Simulation summary

r2SCAN run on Pa₂HfSiN₂ (P6₃/mmc) finished: theoretical band gap = 0.00 eV